Calculated properties

PBEsol on r2SCAN geometries run on pristine (-111) facet of m-HfO2, one impact of a neutral 25 eV Xe atom, perpendicular impact, aimed 0.80 Å laterally from an O atom 1.2 Å beneath the top and 1.59 Å from a Hf atom 1.2 Å beneath the top, 0 K slab, at the instant of greatest force on the projectile (remark: not checked against measurements; one trajectory, not a mean) finished: potential energy U, with U = 0 for the slab at rest and the projectile infinitely far away = 11.14 eV
RPBE on r2SCAN geometries run on surface obtained by adding 13.5 F atoms per nm² to pristine Si(100) with tilted dimers in p(2×2) order, one impact of a neutral 25 eV Ar atom, incident along the normal, aimed at a point 0.1 Å from the highest atom, which is F, on a line that passes 0.10 Å from F 1.0 Å above the top and 1.01 Å from Si 0.2 Å below the top, slab at 0 K, at the moment of the greatest force on the projectile (remark: not checked against measurements; one trajectory, not a mean) finished: potential energy U, with U = 0 for the slab at rest and the projectile infinitely far away = 9.82 eV